First-principles data

[HISS] orthorhombic Sc3Ru2Fe (space group Cmmm, No. 65): D(E) averaged from about 0.4 eV below to about 0.4 eV above E_F = 0.342 states/eV per atom, spin polarisation in the vicinity of the Fermi level = -5.00 %, maximum atom-resolved spin moment = 3.034 Bohr magnetons
[DD-PBE0] tetragonal B2AsP (space group P-4m2, No. 115), SL with (m, n) = (2, 2): optical transition energy (median) = 6.611 eV